Computed values

At the HSE03 level, Y2Zr2Ag [I4/mmm] shows a density of states within about 0.2 eV of the Fermi energy of 1.171 states/eV per atom.